First-principles data

crystal, space group, functional, result
HfCoRhAl, F-43m, r2SCAN + spin-orbit coupling, μ_orb of Rh (spins ∥ a) 0.004 μ_B
MgRuSbO6, P42nm, r2SCAN + spin-orbit coupling, μ_orb of Ru (spins ∥ c) -0.013 μ_B; μ_orb of Ru (spins ∥ a) -0.017 μ_B